{"compound": "monoclinic ZrO2", "space_group": "P21/c", "system": "nearest-neighbor Mg_Zr–Hf_Zr pair, charge -1, spin 1/2, about C1 symmetry, nucleus: Zr with 7 O at 2.05 to 2.26 Å, 4.73 Å from the atom with the most spin", "method": "r²SCAN on HSE06 geometries", "remark": "this charge is never the stable one; the isotropic part is numerically unsure by about 3 MHz; the isotropic part lacks core polarization; in a test radical the isotropic part was over 25% off the all-electron value", "isotropic ⁹¹Zr hyperfine coupling a [MHz]": -1.19}
{"compound": "(0001)-oriented wurtzite Al0.67Sc0.33N between shorted (110)-oriented molybdenum electrodes", "system": "8 cation planes thick, ordered alloy with zigzag chains of the rarer cation, bcc Mo strained to fit the film, abrupt single-domain model, with 1/3 N removed for each outermost cation at its top interface, polarized away from the top interface", "method": "r²SCAN+rVV10", "remark": "the same calculation in HSE06 missed its lab check", "electron barrier (interface that the polarization points away from) [eV]": 0.84, "electron barrier (interface that the polarization points toward) [eV]": 1.45, "hole barrier (interface that the polarization points away from) [eV]": 2.50, "hole barrier (interface that the polarization points toward) [eV]": 1.89}
{"compound": "clean α-Al2O3(0001)", "system": "etch step NF3(g) → F (on 1 Al) + NF2 (on 1 O), with the surface's O-Al and O-Al formed (NF3 breaking its N-F bond), surface area of 1.37 nm² per cell", "method": "r²SCAN+rVV10", "zero-point correction to the activation barrier (from the adsorbed state) [eV]": -0.04, "zero-point correction to the transition-state energy (relative to the separated reactants) [eV]": 0.01, "zero-point correction to the adsorption energy before reaction [eV]": 0.05, "zero-point correction to the reaction energy (from the separated reactants to the product) [eV]": 0.04}
{"compound": "3R-MoS2", "space_group": "R3m", "system": "Ca_Mo", "method": "r²SCAN+rVV10 with HSE06 band edges", "remark": "a further charge may be stable", "highest stable charge [e]": 0.00, "lowest stable charge [e]": -2}
{"compound": "CoSi2", "space_group": "Fm-3m", "system": "Sb in solid solution, rich limits from the elemental reference phases or the onset of spontaneous vacancy formation, neglecting secondary compound phases", "method": "r2SCAN meta-GGA", "remark": "not checked against measurements; a lower, disordered structure isn't counted; this route is in doubt", "equilibrium activation energy of diffusion as an interstitial, from its most stable site (Co-rich) [eV]": 5.08, "equilibrium activation energy of diffusion as an interstitial, from its most stable site (Si-rich) [eV]": 4.46}
{"compound": "gas-phase protolysis Ti(N(CH3)2)2Cl2 + HCl → Ti(N(CH3)2)Cl3 + HN(CH3)2", "method": "transition-state theory with Eckart tunneling on ωB97M-V//ωB97X-D3(BJ)", "remark": "this method missed its lab check on rates; overstated, as the saddle lies below the reactants", "log10 of the reaction probability per collision (100 °C, high-pressure limit)": -3.2, "log10 of the reaction probability per collision (200 °C, high-pressure limit)": -3.4, "log10 of the reaction probability per collision (300 °C, high-pressure limit)": -3.5, "log10 of the reaction probability per collision (400 °C, high-pressure limit)": -3.6}
{"compound": "α-quartz SiO2(10-10) with 7.6 vicinal silanols per nm², after adsorbing 6.1 HCl per nm²", "system": "removal of one surface atom as H2O(g), 1.31 nm² cell", "method": "HSE06//r²SCAN+rVV10", "remark": "not checked against measurements; an upper bound", "removal energy (at the easiest site found, with any ligands taken from the surface) [eV]": 0.73}
{"compound": "amorphous oxide of In and Zn in the atomic ratio 1:3", "system": "Zn atom (bonded to 4 O; 3.69 Å from the defect) at interstitial H (charge +1; as a hydroxyl; nearest metals Zn at 2.4 Å, Zn at 2.4 Å, Zn at 2.6 Å, In at 2.6 Å and In at 2.9 Å)", "method": "HSE06 on r²SCAN geometries", "remark": "such values missed their lab check; a learned potential made the glass", "quadrupole coupling C_Q of ⁶⁷Zn [MHz]": 18.5}
{"compound": "Rh", "space_group": "Fm-3m", "system": "C_i-F_Rh defect pair (F off-center), supercell: 108 sites, separation: 3.75 Å, shared host neighbors: none, Rh neighbors: 6 for C, 3 for F", "method": "r2SCAN meta-GGA", "remark": "not checked against measurements; may include binding to the vacancy beside F", "binding energy (positive if they attract) [eV]": 0.279}
{"compound": "SiMe3Cl adsorbed on Ge(110), with one H on each top Ge atom", "system": "coverage 0.74 per nm², intact", "method": "r²SCAN+rVV10", "deformation energy of the surface [eV]": 0.00, "deformation energy of the adsorbate [eV]": 0.00, "interaction energy of the deformed adsorbate and surface [eV]": -0.30, "nonlocal dispersion term of the adsorption energy [eV]": -0.23}
{"compound": "single boron atom on the (100) face of nickel", "method": "RPBE", "remark": "not checked against measurements", "adsorption energy from the free atom (negative if bound) [eV]": -6.526}
{"compound": "solid Lu(C15H26NSi)(C4H14NSi2)2 (C15H26NSi has SMILES Cc1c(C)c(C)[c-]([Si](C)(C)N2CCCC2)c1C, C4H14NSi2 has SMILES C[SiH](C)[N-][SiH](C)C)", "system": "molecular solid, space group: P21/c, formula units per primitive cell: 4", "method": "PBE0-D4//rev-vdW-DF2", "remark": "the same calculation in rev-vdW-DF2 missed its lab check on differences between like compounds", "static sublimation energy (no vibrations) [kJ/mol]": 142.7, "sublimation enthalpy at 298 K (estimated as the static energy minus 2RT) [kJ/mol]": 137.7, "D4 dispersion part of the static sublimation energy [kJ/mol]": 167.4}
{"compound": "third transition state in the aqueous cleavage of the Si-O bond of Si(OH)F2-OH by F⁻ with NH4⁺", "system": "3 further explicit waters, etchant at 1 mol/L, its parts already together, associative path; at this point: Si-O breaks and H transfer", "method": "B3LYP-D4/C-PCM", "Si-O distance (bond to the leaving group) [Å]": 1.948, "magnitude of the imaginary frequency [cm-1]": 730}
{"compound": "Cl replacing N at the (10-12) twin boundary in TaN with the WC structure", "system": "one impurity atom per 0.69 nm²", "method": "RPBE", "remark": "not checked against measurements", "Rice-Wang change in the work of separation per solute atom (negative if embrittling) (solute at its most stable site on either fracture surface) [eV]": -4.20}
{"compound": "reaction Ti(CH3)2Cp2* → Ti(CH3)Cp2* + CH3* on Si-terminated C54-TiSi2(111) precovered with 3.9 N(CH3)2 per nm²", "system": "in-plane cell area 1.82 nm²", "method": "harmonic transition-state theory on RPBE//rev-vdW-DF2", "remark": "the search may have missed a lower arrangement of the layer; may be too fast, as any rise to the separated fragments isn't counted; the reactant is unbound in this method, so this means little", "log10 of the forward rate constant in s⁻¹ (200 °C)": -3.4, "log10 of the forward rate constant in s⁻¹ (300 °C)": -0.7, "log10 of the forward rate constant in s⁻¹ (400 °C)": 1.1}
{"compound": "a-InGaZnO (In:Ga:Zn = 2:3:1)", "system": "O atom (neighbours Ga at 1.86 Å (which has 4 O), Zn at 2.15 Å (5 O), In at 2.19 Å (5 O), In at 2.23 Å (6 O); 3.33 Å from the defect) at an O vacancy (charge 0; the missing O was bonded to 2 In and 2 Ga; nearest metals Ga at 1.7 Å, In at 1.9 Å, Ga at 2.6 Å, In at 2.7 Å and Ga at 3.6 Å)", "method": "LAK on r²SCAN geometries", "remark": "such values missed their lab check; a learned potential made the glass", "quadrupole coupling C_Q of ¹⁷O [MHz]": -2.74, "field-gradient asymmetry η": 0.31}
{"compound": "a-InGaZnO (In:Ga:Zn = 4:1:1)", "system": "In atom (bonded to 5 O; to 6 O without the defect; 3.47 Å from the defect) at interstitial H (charge -1; as H on metal; nearest metals Zn at 1.7 Å, In at 1.9 Å, In at 3.1 Å, Zn at 3.2 Å and In at 3.2 Å)", "method": "r2SCAN meta-GGA", "remark": "not checked against measurements; a learned potential made the glass; usually not the lowest form at this charge; without the cell's charged background, about 0.2 eV higher per unit of positive charge; with the core hole its sign may differ", "initial-state In 1s binding-energy shift (relative to its element's mean in the defect-free film) [eV]": 0.32, "initial-state In 1s binding-energy shift (relative to the same atom without the defect) [eV]": 0.00}
{"compound": "unmodified platinum (111)", "system": "ordered monolayer of the thiol C12H23F3S (R-SH → RS* + ½ H2, R = 12,12,12-trifluorododecyl)", "method": "rev-vdW-DF2", "remark": "this kind of calculation missed its lab check", "packing density with the lowest energy per molecule (out of 3.75, 4.28 and 5) [molecules/nm²]": 3.75}
{"compound": "isolated Pd adatom on clean wurtzite ZnO(10-10)", "method": "transition-state theory on rev-vdW-DF2 with r²SCAN+rVV10's prefactor", "remark": "the same calculation in r2SCAN+rVV10 missed its lab check on barriers", "rate per path of hopping in the easiest direction (25 °C) [s⁻¹]": 8.6e+06, "rate per path of hopping in the easiest direction (100 °C) [s⁻¹]": 9.8e+07, "rate per path of hopping in the easiest direction (250 °C) [s⁻¹]": 1.6e+09, "rate per path of hopping in the easiest direction (400 °C) [s⁻¹]": 7.5e+09}
{"compound": "the aqueous cleavage of the Ge-Si bond of GeH3-SiH3 (a cluster model of SiGe) by water (helped by NH3)", "system": "3 further explicit waters, etchant at 1 mol/L, direct path with no adduct", "method": "LC-ωPBE-D3(BJ)/SMD//B3LYP-D4", "remark": "this method missed its lab check; no saddle was found, so a constrained structure stands in for it", "Gibbs energy of the first transition state relative to the separated reactants (Ge-O forms, Ge-Si breaks and H transfer, 25 °C) [kJ/mol]": 161.4}
{"compound": "O vacancy with added H and F near the interface of SiO2 on the polar faces of 4H-SiC", "system": "a-SiO2, 0.9 Å from interface 1 with the Si-terminated (0001) face of 4H-SiC", "method": "HISS", "remark": "one site in one model; its depth differs with its charge; the same calculation in HSE06 missed its lab check", "transition level above valence band of 4H-SiC (+2/0) [eV]": 1.55}
{"compound": "alpha-quartz GeO2", "space_group": "P3121", "system": "interstitial Mo", "method": "r2SCAN meta-GGA", "Bader charge of the Mo atom (defect charge +1) [e]": 2.52}
{"compound": "Si", "system": "nearest-neighbor Zn_Si–Bi_Si pair, charge 0, spin 1/2, about Cs symmetry, nucleus: Bi with 3 Si at 2.61 to 2.63 Å and 1 Zn at 2.66 Å, part of the defect, 3.82 Å from the atom with the most spin", "method": "HSE06 hybrid DFT", "remark": "probably depends on the cell's size; rough, as it's sensitive to the k-mesh; the isotropic part lacks core polarization", "principal ²⁰⁹Bi hyperfine value (smallest in size) [MHz]": -60.2, "principal ²⁰⁹Bi hyperfine value (middle in size) [MHz]": -87.0, "principal ²⁰⁹Bi hyperfine value (largest in size) [MHz]": -87.8}
{"compound": "CdTe", "system": "Te_i, charge +2, atom: Cd with 4 Te at 2.74 to 3.20 Å, 3.2 Å from the defect", "method": "r2SCAN meta-GGA", "remark": "metastable, as the same atoms form a lower defect", "Bader charge of Cd (ground state) [e]": 0.58, "change in the Bader charge of Cd (from the perfect crystal) [e]": -0.02}